Calculated properties

one H2 molecule on defect-free suspended single-layer 1H-WS2
functional: r²SCAN+rVV10
remark: r2SCAN+rVV10 missed its lab check on the few such cases measured; the gas bonds to the opening on its way, and may stay there; the molecule splits and forms again on the way
energy of the penetration transition state with respect to the free gas: 5.30 eV

one N2 molecule on free-standing pristine graphene
functional: RPBE-D3(0) on r²SCAN+rVV10 geometries
remark: r2SCAN+rVV10 missed its lab check on the few such cases measured; bonds of the sheet break open; one such state, which may not be the lowest
ΔE_chem vs free gas: 6.50 eV